Computed values

* wurtzite SZn in P6_3mc, +2% biaxial strain in the (0001) plane: HSE06@PBE calculated smallest direct gap 3.060 eV; vs experiment: unstrained SZn (2H, P63mc): band gap 3.91 eV (2 K, gap at Gamma)